Computed values

the reaction HF + SiH(OSiH₃)₃ → SiF(OSiH₃)₃ + H₂ in aqueous solution (non-ionized species at 1 mol·L⁻¹ in pure water, solvent not modeled explicitly) was studied in ωB97M-V/C-PCM//B3LYP-D4 (remark: checked against only a few measurements), where its G(products) − G(reactants) at 25 °C equals -123.5 kJ mol⁻¹. Within rev-vdW-DF2, a layer of adsorbed SiF on silicon-terminated TiSi₂ (111) with the C54 structure (Strukturbericht) (supercell area of 1.36 nm²) (remark: not checked against measurements; the surface itself rearranges; lies above a mixture of thinner and denser layers in rev-vdW-DF2) is found to have a ΔE_f per adsorbate at θ = 2.9 nm⁻² (ref. HF(g), SiH₄(g), H₂(g)) of -1.43 eV and a ΔE_f per adsorbate at θ = 10.3 nm⁻² (ref. HF(g), SiH₄(g), H₂(g)) of -1.35 eV. Within r²SCAN, a Ga atom (bonded to 5 O; 2.79 Å from the defect) at interstitial H (charge +1; as a hydroxyl; nearest metals In at 2.6 Å, Ga at 2.6 Å, In at 2.7 Å, Ga at 2.8 Å and In at 2.8 Å) in amorphous phase of In-Ga-Zn-O with 2:1:1 cation stoichiometry (remark: not checked against measurements; a learned potential made the glass; without the cell's charged background, about 0.2 eV higher per unit of positive charge; with the core hole its sign may differ) is found to have an initial-state ΔBE(Ga 1s) vs. the Ga mean in the defect-free film of 0.41 eV and an initial-state ΔBE(Ga 1s) vs. the same atom without the defect of 0.14 eV. Within r²SCAN, an O atom (bonded to 2 In and 1 Zn; 3.35 Å from the defect) at an O vacancy (charge +2; the missing O was bonded to 1 In, 1 Ga and 2 Zn; nearest metals Zn at 2.2 Å, In at 2.5 Å, Ga at 2.7 Å, Zn at 3.0 Å and In at 3.5 Å) in a-InGaZnO₄ (cooling rate 3 K/ps) (remark: not checked against measurements; a learned potential made the glass; includes a lasting rearrangement of the glass; without the cell's charged background, about 0.2 eV higher per unit of positive charge; with the core hole its sign may differ) is found to have an initial-state ΔBE(O 1s) vs. the O mean in the defect-free film of 0.14 eV and an initial-state ΔBE(O 1s) vs. the same atom without the defect of 0.58 eV. A C atom (in C6H14N; bonded to H, N and 2 C; one of 2 alike) of the adsorbed product of the step SiH3(NiPr2) → SiH3* + NiPr2* on bare Ru(0001) (coverage 0.99 per nm²) was studied in PBEsol ΔSCF on r²SCAN+rVV10 geometries (remark: not checked against measurements; the product may have lower forms), where its core-level C 1s binding-energy shift (relative to C bonded to H, N and 2 C in gaseous SiH3(NiPr2), after adding the adsorbate-free surface's work function) equals -1.03 eV. LuOs2 [P63/mmc] (r2SCAN structure) was studied in HSE06 + Boltzmann transport with a constant mean free path (remark: not checked against measurements), where its transverse orbital magnetoresistance Δρ/ρ at Bλ = 100 T nm (averaged over three axes) equals 1.4 %, its transverse orbital magnetoresistance Δρ/ρ at Bλ = 1000 T nm (averaged over three axes) equals 41 %, its longitudinal Lorentz-force magnetoresistance Δρ/ρ_0 (three-axis mean, B × mean free path = 100 T nm) equals 0.64 % and its longitudinal Lorentz-force magnetoresistance Δρ/ρ_0 (three-axis mean, B × mean free path = 1000 T nm) equals 14 %. Within r²SCAN + spin-orbit coupling + Boltzmann transport with a constant relaxation time, B1 Co1 Mo1 [Pnma] (r2SCAN-relaxed structure, b < a < c) (remark: the same calculation in r2SCAN missed its lab check on Hall coefficients for a constant mean free path) is found to have an ordinary Hall effect (OHE) coefficient in a weak a-axis magnetic field at 295 K (negative for electrons) of 9.78 ×10⁻¹⁰ m³/C, an ordinary R_H at 295 K (H ∥ b, low-field limit, negative if electron-like) of 14.8 ×10⁻¹⁰ m³/C, a low-field ordinary Hall coefficient R_H at 295 K for B ∥ c of -6.06 ×10⁻¹⁰ m³/C and a 295 K ordinary Hall coeff. (low field, avg. over directions, − for electrons, + for holes) of 6.17 ×10⁻¹⁰ m³/C. the [11̄0] asymmetric tilt grain boundary Σ11 (995)//(3̄ 3̄ 13) of fcc rhodium was studied in PBEsol (remark: the same calculation in r2SCAN missed its lab check; a lower structure may exist; may depend on the cell's size), where its GB energy equals 1.219 J m⁻². Within PBEsol at r²SCAN's lattice, interstitial C next to interstitial H in 4H-SiC [P63mc] (4H polytype, charge 0, Cs symmetry) is found to have a d(C–H) at the defect of 1.115 Å. Within DD-PBE0 on HSE06 geometries, a Mo atom occupying a Hf lattice site in monoclinic HfO₂ [P2₁/c] (charge -1, spin 3/2, about C1 symmetry, nucleus: O with 3 Hf at 2.12 to 2.24 Å and 1 Mo at 2.23 Å, 2.23 Å from the atom with the most spin) is found to have an isotropic hyperfine parameter a for ¹⁷O of -3.89 MHz, a ¹⁷O anisotropic HFCC A_aniso (A∥ = A_iso + 2A_aniso) of 1.28 MHz, a ¹⁷O nuclear quadrupole coupling e²Qq/h of -0.73 MHz and a net spin within the atom's Voronoi cell of 0.061 electrons. the He + Ca system (two neutral atoms in free space) (lowest-lying state found, measured from the free-atom dissociation limit) was studied in scalar-relativistic PBE0 (remark: not checked against measurements), where its pair potential V(r) at r = 3.25 Å equals 0.084 eV, its pair potential V(r) at r = 3.5 Å equals 0.048 eV and its pair potential V(r) at r = 3.75 Å equals 0.026 eV. Within optB88-vdW//r²SCAN+rVV10, the reaction [C2H3O2]* + Ru(EtCp)2 → EtCp* + [C2H3O2]Ru(EtCp) (Ru(EtCp)2 = bis(ethylcyclopentadienyl)ruthenium) at a full inhibitor layer of acetic acid (bound by AcOH + OH* → C2H3O2* + H2O; 3.4 per nm²), less one molecule per cell, on a-WO₃ with 4.1 OH/nm² (W native oxide model) (surface cell area 1.46 nm²) (remark: not checked against measurements; a higher saddle may lie on the way; an inhibitor lifts off the surface, over an unknown barrier; from a constrained structure, not a true saddle; its electronic state is in doubt; may be too low, as electrons probably enter the slab's coarsely sampled conduction band; one patch of a glass that a learned potential made) is found to have an activation energy E_a referenced to the adsorbed state of 2.35 eV. gaseous HfCpF (name: (cyclopentadienyl)fluorohafnium) was studied in ωB97M-V//ωB97X-D3(BJ) (remark: spin-contaminated), where its energy change of the anion on relaxation from the neutral geometry equals -0.02 eV. Within HSE06 (partly with r²SCAN force constants) + T-matrix and Boltzmann transport, a Mo atom occupying an Al lattice site in α-Al₂O₃ (defect conc. 1E20/cm³, zero charge, 3 unpaired e⁻) (remark: the same calculation in r2SCAN missed its lab check; leaves out scattering by the defect's spin or reorientation) is found to have an in-plane (⊥ c) lattice thermal conductivity at 300 K of 29.1 W/(m K) and a c-axis lattice thermal conductivity κ_L at 300 K of 29.8 W/(m K). Within r²SCAN, 9R Li [R3̄m] (remark: not checked against measurements) is found to have an aa component of the squared intraband plasma frequency, (ħω_p,aa)² of 44.9 eV² and a square of the intraband plasma energy along the c axis of 47.3 eV². the gas-phase ion-pair dissociation e⁻ + SiHClBr₂ → SiClBr₂⁺ + H⁻ + e⁻ was studied in CCSD(T)//ωB97X-D3(BJ) (remark: not checked against measurements), where its thermodynamic threshold (T = 0 K) equals 10.75 eV. the gas-phase dissociation Ir(C5Me5)(CO) → Ir(CO) + C5Me5 was studied in ωB97M-V//ωB97X-D3(BJ) (remark: not checked against measurements; a ground state's spin is unsure), where its bond dissociation energy (BDE) at 0 K equals 3.27 eV. Within r²SCAN+rVV10, a 180°-twisted (antiparallel) SnSe₂ bilayer whose stacking slides from AbC AcB to AbC BaC (under +2% biaxial strain, stacking listed bottom to top, anions in uppercase) (remark: not checked against measurements) is found to have a lattice constant (fixed at the monolayer value under this strain) of 3.892 Å, a change in the electrostatic potential discontinuity, top-side minus bottom-side vacuum of -46.5 mV, a switchable 2D sheet polarization (half the size of the change in dipole per area normal to the plane) of 0.206 pC/m, an interlayer E_bind of 16.16 meV Å⁻², a sliding barrier ΔE of 23.08 meV per unit cell and an area-normalized sliding barrier of 1.760 meV Å⁻². Within HSE06, Mo on Hf's site in a stack of monoclinic HfO2(010) between Mo(110) electrodes with 5.6 more O per nm² (7-fold O-coordinated site in m-HfO₂, 10.5 Å from the electrode's outermost plane at interface 2, 9.4×10¹³ cm⁻²) (remark: one site in one model; a hybrid's energy for a metal is a doubtful reference; not checked against measurements) is found to have a formation energy at the electrode's Fermi level (against bcc Mo and hcp Hf) of 5.67 eV. The reaction SiH4(g) + Cl* → H* + SiH3Cl(g) (exchange with a surface group; the two bonds swap partners) at a surface Si atom on Si(001)-2x1:Cl (2.36 nm² supercell) was studied in ωB97M-V//r²SCAN+rVV10 with a CCSD(T) cluster correction (remark: not checked against measurements), where its E_a (relative to the adsorbed state) equals 1.72 eV, its apparent barrier referenced to separated reactants equals 1.57 eV and its ΔE‡_rev (adsorbed products) equals 1.65 eV. Within r²SCAN, an In atom (bonded to 5 O; 2.74 Å from the defect) at interstitial H (charge -1; as a hydroxyl; nearest metals In at 2.5 Å, Zn at 2.7 Å, In at 2.7 Å, In at 2.8 Å and Zn at 3.1 Å) in amorphous In-Ga-Zn oxide (In:Ga:Zn = 3:1:1) (remark: not checked against measurements; a learned potential made the glass; it may ionize in a larger cell; metals trap two of the electrons, and in HSE06 such forms are almost never as stable as charge +1; without the cell's charged background, about 0.2 eV higher per unit of positive charge; with the core hole its sign may differ) is found to have an initial-state ΔBE(In 1s) vs. the In mean in the defect-free film of -0.11 eV and an initial-state ΔBE(In 1s) vs. the same atom without the defect of -0.08 eV. the reaction Si(OH)(CH₃)(OSiH₃)₂ + H₂O → CH₄ + Si(OH)₂(OSiH₃)₂ in aqueous solution (non-ionized species at 1 mol·L⁻¹ in pure water, solvent not modeled explicitly) was studied in DLPNO-CCSD(T)/CBS//B3LYP-D4 plus ωB97M-V/SMD solvation (remark: checked against only a few measurements), where its G(products) − G(reactants) at 25 °C equals -98.0 kJ mol⁻¹. an EtCp adlayer on Al/Co-terminated CoAl(110) (supercell area of 1.6 nm²) was studied in rev-vdW-DF2 (remark: not checked against measurements; lies above a mixture of thinner and denser layers in rev-vdW-DF2), where its adsorbate formation energy averaged over the layer, 3.1 nm⁻², with chemical potentials set by CH₄(g) and H₂(g) equals 5.99 eV. Mg/Zr co-substituted wurtzite GaN with cation-site fractions of 16.7% Mg and 16.7% Zr ((0001) growth plane, 0% biaxial strain, one quasi-random Ga₃₂Mg₈Zr₈N₄₈ simulation cell, free of domain walls) was studied in r²SCAN+rVV10 (remark: not checked against measurements), where its 33 component of the piezoelectric stress tensor e equals 1.83 C m⁻², its 31 component of the piezoelectric stress tensor e equals -0.52 C m⁻², its 15 component of the piezoelectric stress tensor e equals -0.29 C m⁻² and its e31,f equals -1.36 C m⁻².